{"formula": "SnMnF₆", "sg": "No. 225", "xc": "r2SCAN+U", "first-neighbor distance r(Sn–F) [Å]": 1.97, "first-neighbor distance r(Mn–F) [Å]": 2.10}
{"formula": "Zn₅Ho", "sg": "No. 194", "xc": "r2SCAN", "first-neighbor distance r(Zn–Zn) [Å]": 2.45, "first-neighbor distance r(Ho–Zn) [Å]": 3.02}